When O solute at the coincidence interface between Ru(0001) and Ti(0001) (areal solute density 1/1.01 nm⁻², commensurate 16:13 surface cells, θ = 13.9°, ε(Ti) = 2.2%, 2.2%) is calculated with RPBE (remark: the same calculation in r2SCAN missed its lab check; an idealized interface, with no sites tried inside the Ti; a lower structure may exist; the conductor would break within itself first), the Rice-Wang embrittlement energy per solute atom, signed negative for embrittlers and positive for cohesion enhancers, solute ending up on the Ru fracture surface is 1.41 eV.
When Co at the coincidence interface of Cu(111) with Ta-terminated rock-salt TaN(111) (one solute atom per 0.72 nm², matched at 13:9 surface cells, rotated by 13.9°, TaN strained by -2.3% and -2.3%) is calculated with PBEsol (remark: the same calculation in r2SCAN missed its lab check; an idealized interface, with no sites tried inside the TaN; the partner has distorted; the conductor would break within itself first), the free-surface minus interface segregation energy per solute atom (Rice-Wang, negative = embrittling), with the solute on the TaN fracture surface is 0.10 eV.
We ran r²SCAN on nitrogen impurity at the CSL Σ3 (111)[1-10] symmetric tilt boundary in face-centred cubic copper (areal solute density 1/0.66 nm⁻²) (remark: only its sign was checked against measurements) and found that its Rice-Wang change in cleavage work per impurity atom (negative when embrittling), impurity at its minimum-energy site on either cleaved surface is -0.59 eV and its ΔW_sep per unit area with the solute on its preferred fracture surface, at the most stable site is -0.14 J m-2.
When ruthenium substituted for titanium at the (131) twin boundary in C54-structured TiSi2 (one impurity atom per 0.73 nm², a being the shortest cell edge and c the longest) is calculated with PBEsol (remark: not checked against measurements), the Rice-Wang change in cleavage work per impurity atom (negative when embrittling), impurity at its minimum-energy site on either cleaved surface is -0.60 eV.